Relaxed structures from a DFT study of F on O's site next to S on O's site in HfO2 (P21/c); on the O site with 3 Hf at a mean 2.08 Å and the O site with 3 Hf at a mean 2.08 Å

They can include metastable forms, forms that only their symmetry keeps from distorting, and reference structures, such as a clean host or a free molecule. Many lattices were held, and may come from another functional. Learned potentials proposed many of the starting structures, and made any amorphous part.

A supercell with the defect (1 F, 48 Hf, 94 O and 1 S atoms, net moment 1 μB), relaxed in HSE06:
144
Lattice="-4.2489 10.3633 -5.2169 4.2489 10.3633 5.2169 11.0918 -5.1816 -5.2374" pbc="T T T"
Hf 7.737 5.387 -8.909
O 6.162 6.497 -7.953
O 6.647 3.837 -7.727
O 6.589 8.966 -7.708
O 8.467 0.852 -7.036
O 3.362 6.047 -7.036
O 8.446 6.009 -7.014
Hf 5.08 4.963 -6.762
O 8.327 10.986 -6.822
Hf 5.051 10.153 -6.727
Hf 7.308 2.372 -6.309
Hf 7.297 7.533 -6.292
Hf 2.187 7.55 -6.306
O 9.041 3.423 -6.057
O 9.064 8.553 -6.078
O 9.013 -1.744 -6.046
O 3.91 3.461 -6.031
O -1.203 8.641 -6.024
O 3.896 8.628 -6.02
O 10.877 1.221 -5.365
O 10.835 11.631 -5.355
O 10.845 -3.937 -5.33
O 5.736 1.251 -5.341
O 0.627 6.442 -5.33
O 5.734 6.422 -5.34
O 10.834 6.475 -5.344
O 0.614 11.626 -5.33
O 5.729 11.619 -5.337
O 6.218 3.914 -5.116
O 1.102 9.113 -5.108
O 6.215 9.103 -5.134
O 8.055 1.714 -4.424
O 2.925 6.902 -4.401
O 8.027 6.921 -4.406
O -2.195 12.098 -4.393
O 2.931 12.085 -4.419
O 8.021 12.154 -4.419
Hf 9.794 2.781 -4.163
Hf 9.749 8.014 -4.171
Hf 4.665 13.159 -4.155
Hf 9.76 13.168 -4.158
Hf 9.709 -2.411 -4.145
Hf 4.642 2.811 -4.141
Hf -0.459 7.987 -4.145
Hf 4.655 7.985 -4.144
Hf -0.462 13.175 -4.134
Hf 6.867 0.215 -3.703
Hf 1.753 5.404 -3.677
Hf 6.879 5.376 -3.701
Hf 11.882 5.473 -3.73
Hf 1.763 10.584 -3.694
Hf 6.88 10.592 -3.736
Hf 11.982 10.583 -3.711
Hf 6.856 15.738 -3.709
Hf 11.857 0.032 -3.626
O 8.599 4.293 -3.451
O 8.614 9.545 -3.476
O 8.582 -0.877 -3.421
O 3.472 4.324 -3.395
O -1.627 9.499 -3.414
O 3.473 9.493 -3.414
O 3.499 14.669 -3.417
O 8.605 14.696 -3.45
O 10.404 6.534 -2.754
O 5.298 1.339 -2.733
O 10.338 1.289 -2.715
O 0.195 6.527 -2.723
O 5.308 6.51 -2.734
O 0.188 11.695 -2.717
O 5.314 11.697 -2.735
O 10.422 11.706 -2.743
O 5.31 16.875 -2.736
O 5.8 9.023 -2.573
O 5.786 -1.341 -2.505
O 5.783 3.845 -2.502
O 0.674 3.858 -2.483
O 10.877 3.871 -2.525
O 0.685 9.033 -2.498
O 10.901 9.03 -2.524
O 0.661 14.203 -2.512
O 5.8 14.203 -2.505
O 7.58 0.848 -1.798
O 2.505 0.882 -1.804
O 7.627 6.015 -1.832
O 12.709 6.021 -1.833
O 2.504 11.235 -1.802
O 7.614 11.221 -1.825
O 2.539 16.411 -1.8
O 2.499 6.077 -1.739
Hf 4.258 10.169 -1.555
Hf 4.214 -0.219 -1.542
Hf 9.323 4.935 -1.536
Hf -0.904 4.961 -1.527
Hf 4.231 4.977 -1.522
Hf -0.906 10.155 -1.533
Hf 9.339 10.153 -1.55
Hf -0.915 15.335 -1.521
Hf 4.236 15.325 -1.527
Hf 11.589 2.348 -1.153
Hf 1.342 2.38 -1.08
Hf 6.426 2.371 -1.087
Hf 1.339 7.614 -1.098
Hf 6.477 7.559 -1.135
Hf 11.535 7.556 -1.103
Hf 6.448 12.731 -1.089
Hf 1.329 12.751 -1.092
Hf 1.332 17.904 -1.084
O 13.308 3.446 -0.896
O 8.245 8.583 -0.875
O 8.152 3.445 -0.815
O 3.045 3.468 -0.797
O 3.12 8.656 -0.773
O 3.045 13.825 -0.808
O 4.913 6.437 -0.117
O 9.988 6.414 -0.135
O 4.85 11.657 -0.121
O 5.631 9.169 -0.039
O 0.199 3.872 0.126
O 5.352 3.928 0.108
O 10.471 3.907 0.086
O 10.489 9.105 0.1
O 0.194 9.206 0.068
O 0.231 14.318 0.098
O 5.352 14.304 0.119
O 0.235 19.482 0.123
O 7.184 6.917 0.792
O 12.272 6.885 0.776
O 2.027 12.123 0.816
O 7.172 12.107 0.794
O 2.061 17.272 0.803
Hf 4.11 8.082 1.01
Hf 8.904 7.989 1.064
Hf 3.782 13.176 1.079
S 1.856 7.336 1.379
Hf 6.037 5.39 1.531
Hf 5.994 10.588 1.51
F 2.743 9.794 1.71
O 2.593 4.338 1.793
O 7.734 9.492 1.792
O 2.618 14.691 1.797
O 4.526 6.522 2.51
O 4.429 11.723 2.525
O 4.933 9.065 2.753
Hf 3.386 10.203 3.756
